crystal	system	method	remark	lower bound on log10 of the ratio of uptake rates, Ru(0001) to TiO₂, at 150 °C	log10(uptake rate on Ru(0001) / uptake rate on TiO₂) at 150 °C, upper limit
clean Ru(0001) vs. amorphous TiO₂ with 4.1 OH/nm²	initial uptake of tricarbonyl(trimethylenemethane)ruthenium after the inhibitor acetylacetone (enol) (100 Pa; a layer with a one-molecule gap in each cell wherever it stays), precursor at 10 Pa	transition-state theory on optB88-vdW//r2SCAN+rVV10 (no better than guessing on published processes)	r2SCAN+rVV10 missed its lab check on sticking probabilities; first steps on ideal surfaces, not a film's selectivity; one patch of a glass that a learned potential made; the limits are for a further step that takes 1 s or no time; this approach missed its lab check on selectivity; uptake on Ru(0001) is rough	6.7	10.5